The reaction Si(nBu)(OH)3 → Si(nBu)(OH)2* + OH* (Si(nBu)(OH)3 = butyltrihydroxysilane) on bare Cu(111) (0.88 nm² cell) was studied in r2SCAN+rVV10, where its Bader charge of the reacting Si atom at the transition state equals 2.56 e and its Bader charge of the reacting O atom at the transition state equals -1.26 e.
Within r2SCAN+rVV10, the reaction O-[C3H9Si]* + Hf(OtBu)4 → O-Hf(OtBu)3* + [C3H9Si]OtBu (Hf(OtBu)4 = tetrakis(tert-butoxo)hafnium) at a full inhibitor layer of (dimethylamino)trimethylsilane (bound by SiMe3(NMe2) + H* → SiC3H9* + C2H7N; 2.8 per nm²) on amorphous SiO2 with 4.1 OH per nm² (1.45 nm² cell) (remark: one patch of a glass that a learned potential made; the slab has a lower form) is found to have a Bader charge of the reacting Si atom at the transition state of 3.02 e and a Bader charge of the reacting Hf atom at the transition state of 2.66 e.
The reaction [C7H5O2]* + MoO2Cl2 → Cl* + [C7H5O2]MoO2Cl at a full inhibitor layer of benzoic acid (bound by PhCOOH + NH2* → C7H5O2* + NH3; 4.3 per nm²) on amorphous Si3N4 with surface densities of 4.3 NH2 and 4.3 NH per nm² (1.16 nm² cell) was studied in r2SCAN+rVV10 (remark: one patch of a glass that a learned potential made; the slab has a lower form), where its Bader charge of the reacting Si atom at the transition state equals 3.11 e, its Bader charge of the reacting O atom at the transition state equals -1.30 e, its Bader charge of the reacting Mo atom at the transition state equals 2.52 e and its Bader charge of the reacting Cl atom at the transition state equals -0.69 e.
The reaction SiMe3(OMe) → SiMe3* + OMe* (SiMe3(OMe) = methoxytrimethylsilane) on clean tungsten (110) surface (1.13 nm² cell) was studied in r2SCAN+rVV10, where its Bader charge of the reacting Si atom at the transition state equals 2.66 e and its Bader charge of the reacting O atom at the transition state equals -1.39 e.
Within r2SCAN+rVV10, the reaction H2(g) + Cl* → H* + HCl(g) (exchange with a surface group; the two bonds swap partners) at a surface Si atom on otherwise H-covered 4H-SiC(11-20) (a neighbouring C bears H, 1.07 nm² cell) is found to have a Bader charge of the reacting Si atom at the transition state of 2.84 e and a Bader charge of the reacting Cl atom at the transition state of -0.70 e.